formula, symmetry, method, remark, enthalpy of mixing ΔH_mix from the Pma2 end members Rb2FCl and K2FCl [meV per atom]
KRb3F2Cl2, Pm, PET-MAD-S 1.6 (machine-learned potential), doubtful: the cell and its end members may not have kept one structure, 12.52